TiSn$_3$S$_7$Se (R3m), uniaxial strain ∥ [0001]: +2%, transverse dimensions constant / DFT-r2SCAN / electron effective mass m* 0.58 mₑ
YRu$_2$GeSi (I4mm) / PBEsol+DMFT / max. long-lived d moment (PM state) 0.065 μB / largest instantaneous d-shell magnetic moment 1.435 μB / QP mass enhancement 1.087